ordered MoSi0.5Ge1.5 (space group Cm)
functional: DFT-PBEsol
lowest zone-center optical phonon frequency (negative if imaginary): 156.3 cm⁻¹

Ga2Ba3 (space group C2/c)
functional: DFT-PBEsol
lowest zone-center optical phonon frequency (negative if imaginary): 42.68 cm⁻¹

Ag3Pd2Mg3 (space group P-62m)
functional: PET-OMat-S (machine-learned potential)
lowest zone-center optical phonon frequency (negative if imaginary): 49.92 cm⁻¹

Ag4Pt7 (space group C2/m)
functional: PET-OMAD-S (machine-learned potential)
lowest zone-center optical phonon frequency (negative if imaginary): 54.65 cm⁻¹

manganese ditelluride (space group P-3m1)
functional: r2SCAN+rVV10
lowest zone-center optical phonon frequency (negative if imaginary): 83.09 cm⁻¹

ordered Rb0.5K0.5N2 (space group C2/m)
functional: DFT-PBEsol
lowest zone-center optical phonon frequency (negative if imaginary): 97.04 cm⁻¹

Ga5Mn2Ti (space group I4/mmm)
functional: MACE-MPA-0 (machine-learned potential)
lowest zone-center optical phonon frequency (negative if imaginary): 96.12 cm⁻¹

ordered Hg0.5Zn0.5S (space group Pmc21)
functional: SevenNet-l3i5 (machine-learned potential)
lowest zone-center optical phonon frequency (negative if imaginary): 28.05 cm⁻¹

PdSr2Ba (space group Cmcm)
functional: MACE-MPA-0 (machine-learned potential)
lowest zone-center optical phonon frequency (negative if imaginary): 31.62 cm⁻¹

Mg2Ga2Al3 (space group C2/m)
functional: PET-MAD-S 1.6 (machine-learned potential)
lowest zone-center optical phonon frequency (negative if imaginary): 105.8 cm⁻¹

Al3CuMg3Ge2 (space group P-62m)
functional: DFT-PBEsol
lowest zone-center optical phonon frequency (negative if imaginary): 114.3 cm⁻¹

AlNiPtMg (space group F-43m)
functional: DFT-PBEsol
lowest zone-center optical phonon frequency (negative if imaginary): 130.6 cm⁻¹

Pt2MoSi2Ge (space group Pmc21)
functional: DFT-PBEsol
lowest zone-center optical phonon frequency (negative if imaginary): 61.42 cm⁻¹

PdFeNb2 (space group P4/mmm)
functional: DFT-PBEsol
lowest zone-center optical phonon frequency (negative if imaginary): 109.2 cm⁻¹

strontium hexafluorogermanate (space group Fm-3m)
functional: PET-MAD-S 1.6 (machine-learned potential)
lowest zone-center optical phonon frequency (negative if imaginary): -34.09 cm⁻¹

TaNb2CrN2 (space group P4/nmm)
functional: DFT-PBEsol
lowest zone-center optical phonon frequency (negative if imaginary): 65.06 cm⁻¹

MnNaRb2H6 (space group P-3m1)
functional: DFT-PBEsol
lowest zone-center optical phonon frequency (negative if imaginary): 63.24 cm⁻¹

Pt2YGe (space group Pnma)
functional: DFT-PBEsol
lowest zone-center optical phonon frequency (negative if imaginary): 51.03 cm⁻¹

MoHfN2 (space group P-6m2)
functional: PET-OMAD-S (machine-learned potential)
lowest zone-center optical phonon frequency (negative if imaginary): 144.1 cm⁻¹

CsSnSb (space group P63mc)
functional: DFT-PBEsol
lowest zone-center optical phonon frequency (negative if imaginary): 32.50 cm⁻¹

NiZr2Si2 (space group C2/m)
functional: PET-OMat-S (machine-learned potential)
lowest zone-center optical phonon frequency (negative if imaginary): 116.6 cm⁻¹

MnFe2Ga (space group Immm)
functional: DFT-PBEsol
lowest zone-center optical phonon frequency (negative if imaginary): 118.7 cm⁻¹

Ir8Ni (space group I4/mmm)
functional: SevenNet-0 (machine-learned potential)
lowest zone-center optical phonon frequency (negative if imaginary): 56.29 cm⁻¹

Al5Ag3 (space group Cm)
functional: PET-OMat-S (machine-learned potential)
lowest zone-center optical phonon frequency (negative if imaginary): 66.70 cm⁻¹

ZrSe2I2 (space group C2/m)
functional: rVV10
lowest zone-center optical phonon frequency (negative if imaginary): 43.09 cm⁻¹

DyCuSb2 (space group P4/nmm)
functional: SevenNet-l3i5 (machine-learned potential)
lowest zone-center optical phonon frequency (negative if imaginary): 43.83 cm⁻¹

GaTi4C2S (space group P-6m2)
functional: DFT-PBEsol
lowest zone-center optical phonon frequency (negative if imaginary): 106.6 cm⁻¹

Ni5Mo (space group P-62m)
functional: EAM (force field)
lowest zone-center optical phonon frequency (negative if imaginary): 113.0 cm⁻¹

CaLaPTe (space group R3m)
functional: DFT-PBEsol
lowest zone-center optical phonon frequency (negative if imaginary): 95.74 cm⁻¹

Sn2Pd4Ca (space group I4/mcm)
functional: DFT-PBEsol
lowest zone-center optical phonon frequency (negative if imaginary): 42.73 cm⁻¹

La2AsTe (space group P4/mmm)
functional: DFT-PBEsol
lowest zone-center optical phonon frequency (negative if imaginary): 62.48 cm⁻¹

Al2Ag2La (space group P4/nmm)
functional: DFT-PBEsol
lowest zone-center optical phonon frequency (negative if imaginary): 66.24 cm⁻¹